RPBE ΔSCF on r2SCAN+rVV10 geometries run on bare TiN(100), surface Ti atom (bonded to 5 N, and to C of the adsorbate; 0.1 Å above the adsorbate-free surface's top heavy atom) beside the adsorbed product of the step AlMe2(OiPr) → AlMe(OiPr)* + Me*, coverage 0.86 per nm² (remark: its lab check passed, but had no case like this; the program warned about the relaxation's electronic state; the product may have lower forms) finished: ΔBE(Ti 2p3/2) vs. the substrate peak = 0.22 eV